(11-20)-oriented ordered In0.4Ga0.6As0.8Sb0.2 surface (space group No. 160), slab thickness = 8.4 Å by r²SCAN → average distance from each atom to its closest neighbor 2.497 angstrom, film thickness (nucleus to nucleus) 7.232 angstrom, minimum atomic pair distance r_min 2.422 angstrom
Ge5C (space group No. 156), neutral C vacancy (V(C)), 24 atoms per supercell by r²SCAN → mean radial shift ⟨Δr⟩ of the defect's first neighbours (negative if inward) -0.208 angstrom, largest atomic shift in the host crystal 1.245 angstrom
AgCuIn4 (space group I422) by GGA-PBEsol → density of states N(E) averaged over approximately EF ± 0.4 eV 0.395 states/eV per atom
KBi2 (space group Fd-3m) by PET-OMat-S (machine-learned potential) → ΔHf -0.31 eV atom⁻¹
(10-11)-oriented PtNi2 surface (space group No. 164), slab thickness = 10.7 Å by SevenNet-l3i5 (machine-learned potential) → specific surface energy 2.07 J/m^2
(110)-oriented NaTl surface (space group No. 221), slab thickness = 8.1 Å by GGA-PBE → electron work function 3.17 eV
gamma-TiCu (space group P4/nmm), (001) surface, 11.7 Å film by r²SCAN → specific surface energy 2.71 J/m^2
Mg3Ni3As4 (space group No. 160), substitutional Li impurity at the Mg site (Li(Mg)), substituted fraction x = 1/9 by GGA-PBE → density of states N(E) averaged over approximately EF ± 0.4 eV 0.420 states/eV per atom
CdI2-type SnSe2 by HSEsol → calculated VBM–CBM gap 0.93 eV [measured: band gap 0.97 eV (trigonal, indirect)]
ordered Hf0.25Zr0.5Ti0.25N (space group No. 10), neutral Ti-on-Hf antisite (Ti(Hf)), 32-atom cell, chemical potentials of the pure elements by PET-MAD-S 1.6 (machine-learned potential) → formation enthalpy 0.08 eV
NaLi5MnCl8 (space group No. 71) by GGA-PBE → mean bond length at the Li site for 6-fold coordination 2.623 angstrom
(11-20)-oriented KPtS6I surface (space group No. 149), slab thickness = 9.2 Å by DFT-LDA → electron work function 5.38 eV
Ta4NbVC2N4 (space group No. 156) by MACE-MPA-0 (machine-learned potential) (remark: doubtful: the cell and its end members may not have kept one structure) → ΔE_mix vs. P3m1 Ta2NbCN2 and P3m1 Ta2VCN2 5.144 meV atom⁻¹
RuGe (space group No. 221), neutral Ge-on-Ru antisite (Ge(Ru)), 32 atoms per supercell by LAK → calculated E_LUMO − E_HOMO 0.000 eV
Fe5PtNi4 (space group No. 47), substitutional Co impurity at the Ni site (Co(Ni)) (next to 8 Fe, 3 Ni and 1 Pt), with 12.5% cobalt by GGA-PBE → density of states N(E) averaged over approximately EF ± 0.4 eV 0.816 states/eV per atom, DOS spin polarization near EF -44.93 %, net spin magnetisation per cell 33.62 μB, largest atomic spin magnetic moment 2.760 μB
PtNiSi2 (space group No. 99) by PET-MAD-S 1.6 (machine-learned potential) → V/N 13.1 Å3/atom
(001)-oriented scheelite-type SrMoO4 surface (space group No. 88), slab thickness = 6.1 Å by GGA-PBEsol (remark: doubtful: it includes the strain energy of another functional's geometry) → specific surface energy 0.45 J/m^2
(010)-oriented TiGeO4 surface (space group No. 65), slab thickness = 9.6 Å by GGA-PBE → CBM depth below vacuum 6.67 eV
HfZrNbN3 (space group No. 44) by PET-OMAD-S (machine-learned potential) (remark: without LO-TO splitting) → highest phonon wavenumber at q = 0 (without LO–TO splitting) 556 cm-1
FeI2 (space group No. 164), 2D form, 2 monolayers by rVV10 → cleavage energy Ecl 0.31 J/m^2
InGaAl2O6 (space group Cm) by MACE-MPA-0 (machine-learned potential) → isotropic shear modulus μ (Hill approximation) 69.61 GPa, modulus of elasticity (Hill average) 181.2 GPa, frequency of the highest optical mode at Γ in the computed cell 769.4 cm-1, ΔE_mix vs. C2/m GaAlO3 and C2/m InAlO3 21.44 meV atom⁻¹, νH 0.301, polycrystalline P-wave velocity 7.054 km s⁻¹
ordered Ge0.5Si0.5O2 (space group No. 65), substitutional Ga impurity at the Si site (Ga(Si)), substituted fraction x = 1/4 by GGA-PBEsol → calculated widest DOS gap near the Fermi level EF 2.827 eV, calculated E_LUMO − E_HOMO 0.000 eV
(110)-oriented IrRhAl2 surface (space group No. 123), slab thickness = 4.2 Å by DFT-LDA → electron work function 5.20 eV
Cs2PdBr4 (space group No. 123), substitutional Se impurity at the Br site (Se(Br)), substituted fraction x = 1/16 by GGA-PBEsol → net spin magnetisation per cell 1 μB, largest atomic spin magnetic moment 0.452 μB